Q: What does DFT-r2SCAN give for Pd2In3 in P-3m1, No. 164 (+1.2% uniaxial strain along [0001])?
A: The density of states N(E) averaged over approximately E_F ± 0.2 eV is 0.276 states/eV per atom and the longitudinal stress in uniaxial tension (+) or compression (−) is 1.538 GPa.

Q: What does DFT-PBEsol give for Cs2InSb in Amm2, No. 38?
A: The arithmetic mean of the Voigt and Reuss shear moduli is 4.79 GPa, the E_VRH is 12.79 GPa, the ν (Hill average) is 0.335, the polycrystalline longitudinal sound velocity is 2.083 km/s and the shear sound speed (polycrystalline) is 1.037 km/s.

Q: What does r2SCAN+D3(BJ)-ATM give for KRhS2 in P-3m1, No. 164?
A: The calculated direct gap E_g,dir is 1.536 eV.

Task: estimate the DFT (LDA) result for WAs2 in P-6m2 (remark: without LO-TO splitting).
Answer: highest Γ-point phonon frequency 328 cm-1